Simulation summary

r²SCAN gives Sn substituting for Si in ZrCo3Si2 (space group P6/mmm) (1 in 12) a lattice parameter a of 5.002 angstrom, a cell length c of 3.566 angstrom, a mean dopant-site bond length (CN = 6) of 2.425 angstrom and a relative variation of the volume per atom of 2.429 %.